DFT results

At the r2SCAN+U level, Na2Fe(SO4)2·4H2O (P21/c) shows an electrons per atom (filled shells, O 2p) of 5.0 and a band centre from the valence band top (filled shells, O 2p) of -4.82 eV.

According to DFT (r2SCAN), InPt$_2$Zr (Fm$\bar{3}$m, cubic) has an electrons per atom (filled shells, In 5p) of 2.3 and a band centre from the Fermi level (filled shells, In 5p) of -3.96 eV.

At the DFT (r2SCAN) level, F$_3$HPb (P2$_1$/m, monoclinic) shows an electrons per atom (filled shells, Pb 6s) of 1.9, a band centre from the valence band top (filled shells, Pb 6s) of -4.26 eV, an electrons per atom (filled shells, Pb 6p) of 0.7, a band centre from the valence band top (filled shells, Pb 6p) of -3.31 eV, an electrons per atom (filled shells, H 1s) of 0.3 and a band centre from the valence band top (filled shells, H 1s) of -6.85 eV.

According to DFT (r2SCAN), Hf$_2$PTe (P6$_3$/mmc, hexagonal) has an electrons per atom (filled shells, Hf 5d) of 3.3, a band centre from the Fermi level (filled shells, Hf 5d) of -3.54 eV, an electrons per atom (filled shells, P 3p) of 3.7, a band centre from the Fermi level (filled shells, P 3p) of -4.93 eV, an electrons per atom (filled shells, Te 5s) of 1.7 and a band centre from the Fermi level (filled shells, Te 5s) of -12.94 eV.

According to r2SCAN+rVV10, Bi$_3$Rb$_3$S$_8$Sn (R$\bar{3}$m, rhombohedral) has an electrons per atom (filled shells, Rb 4p) of 6.0, a band centre from the valence band top (filled shells, Rb 4p) of -10.50 eV, an electrons per atom (filled shells, Bi 6s) of 2.0, a band centre from the valence band top (filled shells, Bi 6s) of -9.52 eV, an electrons per atom (filled shells, Bi 6p) of 2.1 and an electrons per atom (filled shells, Sn 5s) of 1.2.

At the DFT (r2SCAN) level, C$_2$InTaV$_2$ (P6$_3$/mmc, hexagonal) shows an electrons per atom (filled shells, Ta 5d) of 3.8, an electrons per atom (filled shells, V 3d) of 3.9, a band centre from the Fermi level (filled shells, V 3d) of -2.49 eV, an electrons per atom (filled shells, In 5s) of 1.1, a band centre from the Fermi level (filled shells, In 5s) of -6.05 eV and an electrons per atom (filled shells, In 5p) of 2.3.

At the r2SCAN+rVV10 level, Li$_2$PuRb$_2$Se$_4$ (C2/m, monoclinic) shows an electrons per atom (filled shells, Rb 4p) of 6.0, a band centre from the valence band top (filled shells, Rb 4p) of -10.52 eV, an electrons per atom (filled shells, Pu 6d) of 2.4, an electrons per atom (filled shells, Pu 5f) of 5.1, a band centre from the valence band top (filled shells, Pu 5f) of -1.25 eV and an electrons per atom (filled shells, Se 4p) of 4.9.

According to DFT (r2SCAN), Ag$_2$GeSr$_8$ (Cm, monoclinic) has an electrons per atom (filled shells, Ag 4d) of 9.9, a band centre from the Fermi level (filled shells, Ag 4d) of -4.92 eV, an electrons per atom (filled shells, Ge 4s) of 1.8, a band centre from the Fermi level (filled shells, Ge 4s) of -7.80 eV, an electrons per atom (filled shells, Ge 4p) of 4.4 and a band centre from the Fermi level (filled shells, Ge 4p) of -1.45 eV.